{"compound": "ZnSc2SnO6", "space_group": "R3, no. 146", "method": "SevenNet-l3i5 (machine-learned potential)", "remark": "without LO-TO splitting", "top zone-centre optical mode [cm^-1]": 613}
{"compound": "MnFe5PtCo", "space_group": "Amm2, no. 38", "method": "r2SCAN", "D(E) averaged from about 0.2 eV below to about 0.2 eV above EF [states/eV per atom]": 0.396, "spin polarization near the Fermi level [%]": -32.65, "largest local magnetic moment (spin contribution) [μ_B]": 3.262}